Calculated properties

a-InGaZnO4 at a low density of 4.75 g/cm³, O atom (neighbours Ga at 1.95 Å (which has 4 O), In at 2.15 Å (5 O), In at 2.16 Å (5 O), In at 2.62 Å (6 O)), defect-free, quenched sample 5, 1 eV broadening, energy scale calibrated to ZnO's measured peak by r2SCAN with half a core hole (remark: not checked against measurements; a learned potential made the glass) => peak cross-section of the O K-edge absorption (1st of 2 peaks) 1.39 Mb, peak cross-section of the O K-edge absorption (2nd of 2 peaks) 0.68 Mb